First-principles data

Sn₄Si₉C [#8] (-1.6% strain applied along the [001] axis) was studied in DFT-PBEsol, where its calculated electronic band gap equals 0.0 eV.
Hf₃Te₂ [#139] (+0.75% strain applied along the [100] axis) was studied in HSE06+D3(BJ), where its DOS within ~0.2 eV of E_F equals 0.303 states/eV per atom.
C8H10N2O6 [P1] was studied in r2SCAN+rVV10, where its electron effective mass m* equals 5.66 m_e.
Within SevenNet-l3i5 (machine-learned potential), AlGaN2 [P-3m1] is found to have a V/N of 9 Å3/atom.
Within MACE-MPA-0 (machine-learned potential), IrAgCu₂Co₄ [#156] is found to have an elastic constant C44 of 34.24 GPa, a Poisson's ratio ν_H in the Hill approximation of 0.362, a polycrystalline longitudinal sound velocity of 4.450 km/s, a speed of sound (shear waves, polycrystal) of 2.070 km/s and a Debye temperature Θ_D from the average sound velocity of 292.0 K.
ScPb₂TaO₆ [#123] (at 4 GPa) was studied in DFT-PBEsol, where its V/N equals 13 Å3/atom.
Within MACE-MPA-0 (machine-learned potential), TiPdGeSi [#31] (remark: doubtful: it relaxed to a cell whose proportions differ from the given one's by over 8%) is found to have a min. optical phonon freq. at Γ (imag. as negative) of 52.92 cm^-1.
NdOI [#129] (constrained to the NdOAt lattice) was studied in MS0, where its maximum spin magnetic moment on a single atom equals 2.571 μB.
Within TM, β-oxygen is found to have a calculated electronic band gap of 1.7 eV.
CrAu₅ [#12] (+2% strain applied along the [001] axis) was studied in BEEF-vdW, where its DOS within ~0.4 eV of E_F equals 0.387 states/eV per atom and its maximum spin magnetic moment on a single atom equals 3.705 μB.
Al₃B₃N₅Sb [#8] was studied in r2SCAN+D3(BJ), where its V/N equals 15 Å3/atom.
C₄H₁₂Br₄FeP [#216] (under biaxial strain of +2% in the (001) plane, other dimensions fixed) was studied in HSE06+D3, where its min. optical phonon freq. at Γ (imag. as negative) equals 34.04 cm^-1.
V₂MoNi [#123] was studied in DFT-PBEsol, where its DOS within ~0.2 eV of E_F equals 1.266 states/eV per atom, its average Fermi velocity equals 2.430 10⁵ m/s, its Voigt–Reuss–Hill shear modulus equals 83.34 GPa, its Hill Young's modulus E_H equals 223.0 GPa, its elastic constant C11 equals 337.5 GPa and its elastic constant C12 equals 155.2 GPa.
Within DFT-PBEsol, PtCoCu₆ [#123] (+0.8% (001) biaxial strain) is found to have a V/N of 12 Å3/atom.
Within DFT-PBEsol, PtTl2F6 [P-3m1] is found to have an electron effective mass m* of 1.95 m_e.
Mg₄Au₃Sn [#166] (constrained to the Mg₄Au₃Ga lattice) was studied in DFT-HSE06, where its calculated electronic band gap equals 0.0 eV.